[GGA-PBEsol] orthorhombic VMo₂NbC₄ (Cmmm): Debye temperature derived from elastic moduli = 775.8 K
[r²SCAN] tetragonal LiAg₅Sb₂O₈ (P4̄): Debye temperature derived from elastic moduli = 193.7 K